DFT results

Ru on Al's site in wurtzite AlN in P63mc (charge -1, spin 1, about C3v symmetry, nucleus: Al with 4 N at 1.88 to 1.90 Å, 5.41 Å from the atom with the most spin, mean of 3 alike) was studied in r2SCAN on HSE06 geometries (remark: the ground state is unsure; the isotropic part lacks core polarization), where its a_iso(²⁷Al) equals 1.22 MHz and its ²⁷Al anisotropic hyperfine constant b (A∥ = a + 2b) equals 0.16 MHz. Within HSE06, the C–Ge complex (C_Al–Ge_Al) in sapphire (Al2O3) (charge -1, spin 1/2, about C3 symmetry, nucleus: Al with 6 O at 1.84 to 1.98 Å, 3.1 Å from the atom with the most spin, mean of 3 alike) (remark: this charge is never the stable one; the isotropic part lacks core polarization) is found to have an a_iso(²⁷Al) of 4.37 MHz and a ²⁷Al anisotropic hyperfine constant b (A∥ = a + 2b) of 0.67 MHz.